Computed values

compound & symmetry & case & functional & volume [Å³ per atom] \\
\hline
ordered Mg0.75Zn0.25O & P-6m2, hexagonal & - & DFT (PBE) & 11.5 \\
YInSc2Al2N6 & C2 & +0.8% uniaxial strain along [010] & DFT (PBE) & 11.4 \\